r2SCAN+rVV10 predicts that the band of the symmetric N-C stretch of CH2 bonded to C and N (mixed with the rock of CH3 bonded to C; C-C stretch of CH3 bonded to C; one mode per cell) at the reacting site after the step O-H* + Hf(NEt2)4 → O-Hf(NEt2)3* + HNEt2 on α-cristobalite SiO2(101) surface with 4.9 single silanol groups per nm² (1.6 nm² cell) (remark: such values missed their lab check in r2SCAN+rVV10; the product may have lower forms) has an ω_harm of 859 cm-1.